First-principles data

Compound; Space group; Functional; Remark; Enthalpy of mixing ΔH_mix from the Pmn21 end members Ag2CdSiS4 and Ag2CdSiSe4 [meV/atom]
Ag2CdSiSe2S2; Pc, no. 7; MS-PBEl; doubtful: it includes the strain energy of another functional's geometry; 1.817
Ag4Cd2Si2SeS7; Pm; sX-LDA; doubtful: it includes the strain energy of another functional's geometry; 4.354